First-principles data

| crystal | symmetry | theory | formation energy per atom [eV atom⁻¹] |
|---|---|---|---|
| MgZr2Ge (magnesium zirconium germanide) | P4/mmm | SG4 | -0.36 |
| AgGa5Te8 (silver gallium telluride) | P-42m | PBEsol | -0.26 |
| Pt2Pd2Mg intermetallic | Immm | r²SCAN | -0.41 |
| SrCaIr2Si2 | P4mm | r²SCAN | -0.84 |
| SrMgTe2 (strontium magnesium telluride) | R-3m | LDA | -1.35 |
| SrLaPd6Au4 | Immm | WC | -0.54 |
| RhPdCu6 intermetallic | P4/mmm | PBEsol | -0.01 |
| VRuPtAu intermetallic | Pmmm | MACE-MPA-0 (machine-learned potential) | -0.10 |
| Si3Ge | Fm-3m | r²SCAN | 0.76 |
| Cd5S4Te | R3m | r²SCAN | -0.74 |
| Sc2ZrZn intermetallic | P4/mmm | PET-OMat-S (machine-learned potential) | -0.19 |
| Sr2Zn3 | P-3m1 | PBEsol+D3(BJ) | -0.11 |
| Au2MnGeSe4 | I-42m | PET-OMat-S (machine-learned potential) | -0.15 |
| Cs4OI2 | I4/mmm | PBEsol | -1.45 |
| HfGaAl intermetallic | P4/nmm | r²SCAN | -0.45 |
| LaSb2O4I | P4/mmm | HSE06 | -1.87 |